LAK with a full core hole on r2SCAN geometries run on InGaZnO4 (amorphous), O atom (neighbours Ga at 1.84 Å (which has 4 O), Zn at 1.93 Å (4 O), Zn at 2.05 Å (4 O), Zn at 2.27 Å (6 O)), pristine, quenched model 7, 1 eV broadening, energies calibrated against the measured ZnO peak (remark: not checked against measurements; a learned potential made the glass) finished: σ_peak (O K-edge absorption, 1st of 3 peaks) = 1.36 Mb, maximum cross-section σ_max of O K-edge absorption peak 2 of 3 = 0.87 Mb, oxygen K-edge X-ray absorption cross section at peak 3 of 3 = 0.54 Mb